At the r²SCAN+U level, triclinic Ba4Mn4(P2NO6)(P2O7)3 (space group #1) shows a formation energy from the elements of -2.7 eV/atom. At the r²SCAN+U level, NiTeO3 (space group Pbca) shows a net magnetization of 0.0 μB/atom. At the the RPA on parting layers (on PBEsol's orbitals, with r²SCAN+rVV10's spacing and relaxation) level, CaRe2O8 (space group P-3m1) shows a RPA exfoliation energy of 15.9 meV/Å². At the rev-vdW-DF2 level, orthorhombic HgSe (space group #62) shows a formation energy from the elements of -0.1 eV/atom. Experimentally, HgSe (F-43m) has a formation enthalpy of -43.3 kJ/mol.